{"compound": "diffusion of the Si self-interstitial along the coincidence interface of Si-terminated CoSi2(111) with Ta-terminated WC-type TaN(0001)", "system": "matched at 7:12 surface cells, rotated by 10.9°, TaN strained by -2.2% and -2.2%", "method": "PBEsol", "remark": "the same calculation in r2SCAN missed its lab check; an idealized interface; may depend on the cell's width; the defect's lowest form includes an antisite, and might come apart", "lowest activation energy for migration along the boundary minus that in the bulk [eV]": -1.06, "migration barrier in the easiest direction minus the bulk's, plus the segregation energy [eV]": -1.90}
{"compound": "diffusion of the Ni self-interstitial along the coincidence interface of NiAl(110) with Ru(0001)", "system": "matched at 8:15 surface cells, rotated by 30°, Ru strained by -0.2% and -2.2%", "method": "RPBE", "remark": "the same calculation in r2SCAN missed its lab check; an idealized interface; a path might leave an antisite behind; may depend on the cell's width", "lowest activation energy for migration along the boundary minus that in the bulk [eV]": 0.82, "migration barrier in the easiest direction minus the bulk's, plus the segregation energy [eV]": -1.02}
{"compound": "diffusion of the Al self-interstitial along the coincidence interface of Al-terminated θ-CuAl2(001) with two sheets of graphene", "system": "matched at 3:20 surface cells, rotated by 15°, graphene strained by 3.5% and -0.4%", "method": "rev-vdW-DF2", "remark": "the same calculation in r2SCAN missed its lab check; an idealized interface; the defect's lowest form includes an antisite, and might come apart", "lowest activation energy for migration along the boundary minus that in the bulk [eV]": -0.46, "migration barrier in the easiest direction minus the bulk's, plus the segregation energy [eV]": -0.88}
{"compound": "diffusion of the Ni self-interstitial along the metastable form of the coincidence interface of Si-terminated NiSi2(111) with N-terminated TiN(111)", "system": "matched at 7:12 surface cells, rotated by 10.9°, TiN strained by -2.8% and -2.8%", "method": "r2SCAN", "remark": "this method missed its lab check; an idealized interface; the defect's lowest form includes an antisite, and might come apart; a path might leave an antisite behind; the clean interface may be only metastable", "lowest activation energy for migration along the boundary minus that in the bulk [eV]": 0.21, "migration barrier in the easiest direction minus the bulk's, plus the segregation energy [eV]": -1.84}
{"compound": "diffusion of the Sc self-interstitial along the coincidence interface of Al3Sc(111) with two sheets of graphene", "system": "matched at 3:16 surface cells, rotated by 30°, graphene strained by 1.8% and 1.8%", "method": "RPBE+D4", "remark": "the same calculation in r2SCAN missed its lab check; an idealized interface; the defect's lowest form includes an antisite, and might come apart; a path might leave an antisite behind", "lowest activation energy for migration along the boundary minus that in the bulk [eV]": -0.12, "migration barrier in the easiest direction minus the bulk's, plus the segregation energy [eV]": -3.89}